Calculated properties

Ba(N₃)Cl in I4̄m2 by HSE => calculated band gap 5.42 eV
Zn4Ti3Mo3O16 in Pmc21 by r2SCANh => calculated band gap 2.50 eV
NaCrSe in P4/nmm by HSE => calculated band gap 0.30 eV
Na₅Zr₂F₁₃ in C2/m by r²SCAN => calculated band gap 7.04 eV